First-principles data

Calculations on HfTi3N4 in Cmmm with DFT-r2SCAN yield a theoretical density of 7.756 g/cm3, a mean nearest-neighbour (NN) spacing of 2.133 Å, a unit cell dimension a of 6.128 Å, a b of 12.24 Å, a lattice parameter c of 4.318 Å and an average distance between Hf and its 6 nearest neighbours of 2.170 Å.

With DFT (LDA), we obtain for WHfSe4 in Cm, No. 8 a theoretical electronic band gap of 0.0 eV.

Calculations on a (100) slab of ordered Hf0.5Ti0.5Si in Pmn2_1, No. 31 (3.7-Å-thick slab) with PET-OMat-S (machine-learned potential) yield a surface energy γ of 1.9 J m-2.

With MACE-MPA-0 (machine-learned potential), we obtain for Se at the Cl position in Mg2PCl in R3m, No. 160 (1/7 substitution) a substitution energy of -0.2 eV.

With DFT-r2SCAN, we obtain for a sheet of GeBi2Te4 in R3m (1 layer) (remark: doubtful: it includes the strain energy of another functional's geometry) an E_form of -0.2 eV per atom.

Calculations on a (11-20) slab of Cd4As2S in P3m1, No. 156 (4.4-Å-thick slab) with DFT-PBE yield a theoretical electronic band gap of 2.0 eV.

Calculations on Hf5CP3N in Cm, No. 8 with DFT-PBE yield a theoretical electronic band gap of 0.0 eV.

With DFT (LDA), we obtain for In6AlP7 in I-4m2, No. 119 a theoretical largest Eg near the Fermi energy of 0.860 eV and a theoretical occupied-unoccupied gap of 0.860 eV.

With DFT (LDA), we obtain for the (010) surface of GeSiN2O in Cc (8.5 Å film) an EA of 4.3 eV.

With MACE-MPA-0 (machine-learned potential), we obtain for a (100) slab of Mg5ZnO6 in C2/m, No. 12 (6.3-Å-thick slab) a surface energy γ of 0.8 J m-2.

With DFT (LDA), we obtain for KHg2 in Imma, No. 74 an electronic DOS in a window of about ±0.4 eV centered on the Fermi energy of 0.458 states/eV per atom.

Calculations on EuAg4Au in Cmmm, No. 65 with DFT-r2SCAN yield a total magnetic moment per atom of 1.2 μB per atom.